First-principles data

Formula; Symmetry; System; Method; H2O adsorption energy from a machine learning potential (structure relaxed with that potential, not DFT) [eV]; NH3 adsorption energy from a machine learning potential (structure relaxed with that potential, not DFT) [eV]; H2O adsorption energy minus NH3 adsorption energy from a machine learning potential on its own optimised structure without DFT reoptimisation [eV]
spinel MgGa2O4; -; (100) face, slab: large; learned potential, on a structure that it relaxed and DFT didn't; -0.72; -0.87; 0.15
AgFeMo2O8; C2/c; (001) surface; learned potential, on a structure that it relaxed and DFT didn't; -0.98; -1.41; 0.44
Ir8Ge7B; Pm, no. 6; (012) face, slab: large; learned potential, on a structure that it relaxed and DFT didn't; -0.49; -1.16; 0.67